Simulation summary

| Formula | Symmetry | Case | Functional | Remark | Result |
|---|---|---|---|---|---|
| trigonal Li₃LaPBi | P3m1 | - | DFT-PBE | doubtful: the gap is so narrow that the bands may be inverted | electron effective mass 0.40 m_e |
| RbCuTiN2 | P-4m2 | +3% uniaxial strain along [100], other dimensions held | DFT-PBEsol | - | directional harmonic mean hole mass ⟨1/mh*⟩⁻¹ 1.159 m_e; energy difference ΔE with respect to the unstrained lattice 7.942 meV per atom; uniaxial stress (tension positive) 5.202 GPa |
| hexagonal NbP | P6₃mc | - | DFT-PBE | - | mean magnitude of the group velocity on the Fermi surface 2.554 10⁵ m/s |
| Sn3Pb3Si2 | P3m1 | - | DFT-r2SCAN | - | mean atomic volume 33.7 Å3/atom |
| tetragonal GaAlP₂ | P-4m2 | +1% biaxial strain in the (001) plane | DFT-r2SCAN | - | mean atomic volume 20.6 Å3/atom |
| trigonal HfNb₅CN₅ | P3m1 | at 4 GPa | DFT-PBEsol | - | mean atomic volume 10.6 Å3/atom |
| GaSe | - | 2D sheet | HSE06@PBE | - | CBM depth below vacuum 3.69 eV |
| monoclinic TiSi₃O₈ | C2/m | +0.75% biaxial strain in the (010) plane | DFT-PBE | doubtful | electron effective mass 2.50 m_e |